## La2Ni2GeSi [P4mm], As substituting for Si, 1 in 4
PBEsol results
DOS within ~0.4 eV of EF: 0.842 states/eV per atom

## monoclinic intermetallic Rh2Ni5Al7 [P2/m]
mBEEF results
DOS within ~0.4 eV of EF: 0.416 states/eV per atom

## hexagonal intermetallic TiCu2Al [P6_3/mmc]
HSE06 results
DOS within ~0.4 eV of EF: 0.322 states/eV per atom

## monoclinic ordered LaTe0.5Se0.25S0.25 [P2/m], P_Se, 1 of 4 replaced
HSE06 results
remark: doubtful: the average over energy may be far from the value at the Fermi level itself, and can even change the other way
DOS within ~0.4 eV of EF: 0.335 states/eV per atom

## Ti4VGe3 [C2/c]
OFR2 results
DOS within ~0.4 eV of EF: 0.826 states/eV per atom

## tetragonal intermetallic Co2Ni3Cu2 [I4mm], neutral V_Co (next to 4 Co and 8 Ni), 35-atom simulation cell
BEEF-vdW results
DOS within ~0.4 eV of EF: 1.012 states/eV per atom
spin polarization P close to the Fermi level: -62.99 %
net spin magnetisation per cell: 23.59 μB
maximum spin magnetic moment on a single atom: 1.743 μB

## monoclinic W3Ta2S5Se5 [Cm]
r2SCAN+D3(BJ) results
DOS within ~0.4 eV of EF: 0.222 states/eV per atom

## tetragonal intermetallic Mg6IrZn [I4/mmm], Pt_Ir, 20% Pt doping
LDA results
DOS within ~0.4 eV of EF: 0.310 states/eV per atom

## rhombohedral intermetallic Mg4Pt2PdAg [R-3m], neutral V_Pd, 32-atom simulation cell
r2SCAN+SOC results
DOS within ~0.4 eV of EF: 0.320 states/eV per atom

## monoclinic intermetallic Mo7Ag [C2/m]
HSE06 results
DOS within ~0.4 eV of EF: 0.498 states/eV per atom

## monoclinic manganese cobalt copper nitride MnCo2CuN [P2/m]
BEEF-vdW results
DOS within ~0.4 eV of EF: 0.910 states/eV per atom
spin polarization P close to the Fermi level: -28.14 %
maximum spin magnetic moment on a single atom: 3.128 μB

## cubic intermetallic HfCu4Al [F-43m], Au_Cu, 1 of 16 replaced
LDA results
DOS within ~0.4 eV of EF: 0.459 states/eV per atom

## Ba6Bi3O2 [I4/mmm], neutral O interstitial, 33-atom cell
r²SCAN results
DOS within ~0.4 eV of EF: 0.646 states/eV per atom

## body-centered cubic Au
HSE06 results
DOS within ~0.4 eV of EF: 0.237 states/eV per atom

## monoclinic ordered Zr0.25Ti1.75C [Pm], neutral V_Ti (site 5 of 5), 36-atom simulation cell
r2SCAN+D3(BJ)-ATM results
DOS within ~0.4 eV of EF: 0.599 states/eV per atom

## antiperovskite TlCa3N, neutral V_Ca, 40-atom simulation cell
LDA results
DOS within ~0.4 eV of EF: 0.690 states/eV per atom

## tetragonal intermetallic TaVRh6 [P4/mmm]
r2SCAN+D3(BJ)-ATM results
DOS within ~0.4 eV of EF: 0.593 states/eV per atom

## orthorhombic thorium chromium sulfide ThCrS3 [Pnma]
PBEsol results
remark: not the ground state
DOS within ~0.4 eV of EF: 0.510 states/eV per atom
spin polarization P close to the Fermi level: -16.57 %
maximum spin magnetic moment on a single atom: 2.134 μB

## monoclinic barium lanthanum zirconium oxide Ba2LaZrO6 [C2/m]
BEEF-vdW results
DOS within ~0.4 eV of EF: 0.957 states/eV per atom

## CaLaAl2Si2 [P-3m1]
HISS+SOC results
DOS within ~0.4 eV of EF: 0.324 states/eV per atom

## monoclinic zirconium selenide ZrSe2 [C2/m]
PBEsol results
DOS within ~0.4 eV of EF: 0.257 states/eV per atom
GH: 45.13 GPa
polycrystalline Young's modulus (Hill): 115.4 GPa
Poisson's ratio (Hill): 0.279
isotropic aggregate VP: 4.699 km s⁻¹
shear sound speed (polycrystalline): 2.603 km s⁻¹

## Hf3PdNiCuAl3 [P-6]
PBEsol results
DOS within ~0.4 eV of EF: 0.565 states/eV per atom

## RhCoAl2 [Fm-3m], neutral Rh vacancy, 32-atom cell
r²SCAN results
DOS within ~0.4 eV of EF: 0.302 states/eV per atom

## orthorhombic ordered Sr0.5Ca0.5Ag2Al2 [Imma]
r²SCAN results
DOS within ~0.4 eV of EF: 0.474 states/eV per atom
ΔH_mix relative to SrAg2Al2 (P4/nmm) and CaAg2Al2 (P4/nmm): 0.969 meV/atom

## tetragonal intermetallic La3TiPd12 [P4/mmm], Hf_La (site 1 of 2), 1 of 6 replaced
WC results
DOS within ~0.4 eV of EF: 0.261 states/eV per atom

## RhPd4Zn5 [P4/mmm], Cd substituting for Zn (site 1 of 3), 1 in 20
HSE06 results
DOS within ~0.4 eV of EF: 0.206 states/eV per atom

## B20 NiSi [P213], Nb substituting for Si, 1 in 16
HISS results
DOS within ~0.4 eV of EF: 0.235 states/eV per atom

## orthorhombic hafnium palladium nitride Hf15PdN16 [Fmm2]
HSE06 results
DOS within ~0.4 eV of EF: 0.233 states/eV per atom

## tetragonal intermetallic Ca4Cu [P-42_1c], Zn_Cu, 12.5% Zn doping
PBEsol results
DOS within ~0.4 eV of EF: 0.993 states/eV per atom

## monoclinic ReTa3S6Se2 [Cm], P_Se, 1 of 4 replaced
HSE06+D3(BJ) results
remark: doubtful: the cell isn't fully relaxed
DOS within ~0.4 eV of EF: 0.261 states/eV per atom

## TaNbNi [Fmmm]
r²SCAN results
DOS within ~0.4 eV of EF: 0.913 states/eV per atom

## trigonal ordered Ta0.25Nb0.75Co2 [P3m1]
MS-PBEl results
DOS within ~0.4 eV of EF: 1.342 states/eV per atom
spin polarization P close to the Fermi level: -11.40 %
maximum spin magnetic moment on a single atom: 1.556 μB